First-principles data

Calculations on MgBeSi₂As₄ [I4̄] (bands: hse06, direction: fastest, kelvin: 300, field: 100, length: 50, height: 0.01) with ensemble Monte Carlo (on r2SCAN's valleys corrected by HSE06, with an input set by hand) (remark: with an input chosen by hand) yield an electron drift mobility in the field direction from Monte Carlo simulation of 260 cm²/Vs.
With ensemble Monte Carlo (on r2SCAN's valleys corrected by HSE06, with an input set by hand), we obtain for LiBeP [P63mc] (bands: hse06, direction: fastest, kelvin: 300, field: 100, length: 50, deformation: 0.5) (remark: with an input chosen by hand) an electron drift mobility in the field direction from Monte Carlo simulation of 290 cm²/Vs.